According to r2SCAN+rVV10, (Ca, Nb)-codoped GaN in the rocksalt structure (33.3% and 16.7% of cation sites, respectively) (0 GPa, Ga24Ca16Nb8N48 quasirandom supercell, single configuration) has a cell volume normalised by the number of cation sites of 23.83 Å3.

At the r2SCAN+rVV10 level, vacancy-compensated HfO2:Sr (space group Pca21, 6.25 at.% Sr on a cation basis, 3.12% of O sites empty, dopants filling neighboring cation planes ⊥ c in turn) (stress: 0, cell: Hf30Sr2O62, polarization reversal path: lowest found without constraints, formula units switched: 32) shows a cell volume per cation at the saddle point of 33.77 Å3 and a theoretical electronic band gap (at the transition state) of 4.40 eV.

At the r2SCAN+rVV10 level, antipolar Pbca-HfO2 with 6.25% of the host cations replaced by scandium and 1.56% of the oxygen sites left vacant to compensate (in-plane lattice fixed to the polar phase's (111) plane at 0% biaxial strain, most stable orientation of this phase, one Hf30Sc2O63 special quasirandom structure) shows a cell volume normalised by the number of cation sites of 33.05 Å3 and an average biaxial film stress σf (compressive negative) of 1.4 GPa.

At the r2SCAN+rVV10 level, cation-codoped polar orthorhombic ZrO2 containing Ca (6.25% of cation sites) and Mo (6.25% of cation sites) (zero pressure, single Zr28Ca2Mo2O64 SQS realization, uniform (no nucleation or domain walls) switching via Pbcm with through-plane O displacement past the cations) shows a cell volume per cation at the saddle point of 33.21 Å3 and a theoretical electronic band gap (at the transition state) of 2.25 eV.

According to r2SCAN+rVV10, zinc blende AlN with Be on 12.5% of the cation sites and Sn on 12.5% of the cation sites (stress-free, one quasi-random Al36Be6Sn6N48 cell) has a cell volume normalised by the number of cation sites of 21.17 Å3.

At the r2SCAN+rVV10 level, polar orthorhombic (Pca21) ZrO2 with Se on 1.56% of the anion sites (zero stress, Zr32O63Se supercell, homogeneous switching with the polar and spacer layers exchanging roles) shows a cell volume per cation at the saddle point of 34.73 Å3 and a theoretical electronic band gap (at the transition state) of 3.56 eV.

According to r2SCAN+rVV10, cation-codoped polar orthorhombic Hf0.5Zr0.5O2 containing Al (6.25% of cation sites) and P (6.25% of cation sites) (0 GPa, Hf14Zr14Al2P2O64 quasirandom supercell, single configuration) has a cell volume normalised by the number of cation sites of 33.40 Å3 and an average anion off-centring along the polar direction, relative to the fluorite sites of 0.197 angstrom.

According to r2SCAN+rVV10, polar o-HfO2 co-doped with cation-site Al (6.25%) and anion-site H (3.12%) (zero pressure, single Hf30Al2O62H2 SQS realization, uniform (no nucleation or domain walls) switching via Pbcm with through-plane O displacement past the cations) has a cell volume per cation at the saddle point of 31.79 Å3 and a theoretical electronic band gap (at the transition state) of 4.89 eV.